Simulation summary

| formula | space group | system | method | result |
|---|---|---|---|---|
| TaAg | P4/mmm, No. 123 | - | HSE06 | elastic stiffness constant C13 124.2 GPa; elastic stiffness constant C33 227.3 GPa; elastic stiffness constant C44 97.59 GPa; Poisson's ratio (Voigt–Reuss–Hill average) 0.355; longitudinal wave velocity of the polycrystalline aggregate 4.116 km s⁻¹; aggregate shear-wave velocity VS 1.949 km s⁻¹ |
| Np2Rh2Sn | P4/mbm, No. 127 | - | PBEsol | elastic stiffness constant C13 122.4 GPa; elastic stiffness constant C33 168.1 GPa; elastic stiffness constant C44 36.84 GPa; largest atomic spin magnetic moment 3.070 Bohr magnetons; Poisson's ratio (Voigt–Reuss–Hill average) 0.388; longitudinal wave velocity of the polycrystalline aggregate 3.700 km s⁻¹ |
| Cd3MgSe4 | R3m, No. 160 | - | HSE06 | elastic stiffness constant C13 33.70 GPa; elastic stiffness constant C33 81.52 GPa; elastic stiffness constant C44 14.53 GPa; Poisson's ratio (Voigt–Reuss–Hill average) 0.349; longitudinal wave velocity of the polycrystalline aggregate 3.812 km s⁻¹; aggregate shear-wave velocity VS 1.835 km s⁻¹ |
| RbKPb2Sb2 | P3m1, No. 156 | - | PBEsol | elastic stiffness constant C13 13.22 GPa; elastic stiffness constant C33 25.87 GPa; elastic stiffness constant C44 12.20 GPa; Poisson's ratio (Voigt–Reuss–Hill average) 0.268; longitudinal wave velocity of the polycrystalline aggregate 2.479 km s⁻¹; aggregate shear-wave velocity VS 1.396 km s⁻¹ |
| Co4Ga3Ge | R-3m | on the lattice of Co4Ga3Sn | PBEsol | elastic stiffness constant C13 94.24 GPa; elastic stiffness constant C33 192.3 GPa; elastic stiffness constant C44 50.77 GPa; largest atomic spin magnetic moment 0.575 Bohr magnetons; Poisson's ratio (Voigt–Reuss–Hill average) 0.325; longitudinal wave velocity of the polycrystalline aggregate 4.902 km s⁻¹ |
| Ba5Sb2OSe | P4/mmm, No. 123 | - | PBEsol | elastic stiffness constant C13 20.67 GPa; elastic stiffness constant C33 71.17 GPa; elastic stiffness constant C44 17.12 GPa; Poisson's ratio (Voigt–Reuss–Hill average) 0.262; longitudinal wave velocity of the polycrystalline aggregate 3.546 km s⁻¹; aggregate shear-wave velocity VS 2.014 km s⁻¹ |
| SrSi4O9 | P-6c2, No. 188 | - | r2SCAN | elastic stiffness constant C13 99.30 GPa; elastic stiffness constant C33 328.9 GPa; elastic stiffness constant C44 69.99 GPa; Poisson's ratio (Voigt–Reuss–Hill average) 0.272; longitudinal wave velocity of the polycrystalline aggregate 8.574 km s⁻¹; aggregate shear-wave velocity VS 4.797 km s⁻¹ |
| PtCoGeSi | P4mm | - | r2SCAN | elastic stiffness constant C13 154.2 GPa; elastic stiffness constant C33 314.2 GPa; elastic stiffness constant C44 90.98 GPa; Poisson's ratio (Voigt–Reuss–Hill average) 0.364 |
| CaCrCoC2 | I-4m2, No. 119 | - | r2SCAN | elastic stiffness constant C13 63.31 GPa; elastic stiffness constant C33 166.8 GPa; elastic stiffness constant C44 23.42 GPa; largest atomic spin magnetic moment 1.317 Bohr magnetons; Poisson's ratio (Voigt–Reuss–Hill average) 0.286; longitudinal wave velocity of the polycrystalline aggregate 6.286 km s⁻¹ |
| MgScHf | I4mm, No. 107 | - | PBEsol | elastic stiffness constant C13 47.98 GPa; elastic stiffness constant C33 85.98 GPa; elastic stiffness constant C44 55.11 GPa; Poisson's ratio (Voigt–Reuss–Hill average) 0.246; longitudinal wave velocity of the polycrystalline aggregate 4.355 km s⁻¹; aggregate shear-wave velocity VS 2.526 km s⁻¹ |
| Mg2CdZn2S5 | I-4m2, No. 119 | - | WC | elastic stiffness constant C13 62.77 GPa; elastic stiffness constant C33 88.20 GPa; elastic stiffness constant C44 29.05 GPa; Poisson's ratio (Voigt–Reuss–Hill average) 0.362; longitudinal wave velocity of the polycrystalline aggregate 5.357 km s⁻¹; aggregate shear-wave velocity VS 2.489 km s⁻¹ |
| Ga2B4As3Sb3 | P3m1 | - | r2SCAN | elastic stiffness constant C13 35.64 GPa; elastic stiffness constant C33 226.6 GPa; elastic stiffness constant C44 62.31 GPa; Poisson's ratio (Voigt–Reuss–Hill average) 0.196; calculated Vickers hardness (empirical relation) 10.84 GPa; longitudinal wave velocity of the polycrystalline aggregate 5.795 km s⁻¹ |
| NaZnCoH6 | P312 | - | r2SCAN | elastic stiffness constant C13 16.42 GPa; elastic stiffness constant C33 48.68 GPa; elastic stiffness constant C44 11.71 GPa; Poisson's ratio (Voigt–Reuss–Hill average) 0.289; longitudinal wave velocity of the polycrystalline aggregate 4.890 km s⁻¹; aggregate shear-wave velocity VS 2.665 km s⁻¹ |
| LuSb2O4Cl | P4/mmm, No. 123 | - | r2SCAN | elastic stiffness constant C13 35.09 GPa; elastic stiffness constant C33 99.60 GPa; elastic stiffness constant C44 29.65 GPa; Poisson's ratio (Voigt–Reuss–Hill average) 0.264; longitudinal wave velocity of the polycrystalline aggregate 4.661 km s⁻¹; aggregate shear-wave velocity VS 2.641 km s⁻¹ |
| Fe5Pt4Mn | P4/mmm, No. 123 | - | r2SCAN | elastic stiffness constant C13 145.6 GPa; elastic stiffness constant C33 237.2 GPa; elastic stiffness constant C44 108.6 GPa; largest atomic spin magnetic moment 3.595 Bohr magnetons; Poisson's ratio (Voigt–Reuss–Hill average) 0.307; longitudinal wave velocity of the polycrystalline aggregate 4.725 km s⁻¹ |
| MnIrP | P-62m | - | r2SCAN | elastic stiffness constant C13 103.4 GPa; elastic stiffness constant C33 194.4 GPa; elastic stiffness constant C44 19.05 GPa; largest atomic spin magnetic moment 3.715 Bohr magnetons; Poisson's ratio (Voigt–Reuss–Hill average) 0.381; longitudinal wave velocity of the polycrystalline aggregate 4.461 km s⁻¹ |